Pt₂Zn₁₃ [P1̄, No. 2] by r2SCAN meta-GGA -> elastic tensor component C44 46.5 GPa, elastic tensor component C55 35.4 GPa, elastic tensor component C66 31.4 GPa, elastic tensor component C14 3.3 GPa, elastic tensor component C15 -6.0 GPa, elastic tensor component C16 12.1 GPa
C10H8O3 [P-1] by r²SCAN+rVV10 -> elastic tensor component C44 8.7 GPa, elastic tensor component C55 5.0 GPa, elastic tensor component C66 7.0 GPa, elastic tensor component C14 0.2 GPa, elastic tensor component C15 1.6 GPa, elastic tensor component C16 -1.4 GPa